DFT results

Q: What does r²SCAN give for As substituting for Al (site 3 of 3) in TiAl2 [Cmmm] (1 in 24)?
A: The electronic DOS in a window of about ±0.4 eV centered on the Fermi energy is 0.435 states/eV per atom.

Q: What does PBEsol give for the neutral Al vacancy in Ru-Cu-Al compound RuCuAl4 [I4/mmm, #139] (calculated in a cell of 24 atoms)?
A: The electronic DOS in a window of about ±0.4 eV centered on the Fermi energy is 0.451 states/eV per atom.

Q: What does r2SCAN+rVV10 give for a neutral Co-on-Si antisite in Sc2CoSi2 [P4/mbm] (30-atom cell)?
A: The electronic DOS in a window of about ±0.4 eV centered on the Fermi energy is 0.595 states/eV per atom, the spin polarization ratio near the Fermi energy is -7.81 %, the total spin magnetic moment of the cell is 6.899 μB and the largest local magnetic moment (spin contribution) is 1.548 μB.

Task: estimate the r²SCAN result for the (001) surface of La3Y2Au3 [Immm] (10.9 Å film).
Answer: work function φ 2.92 eV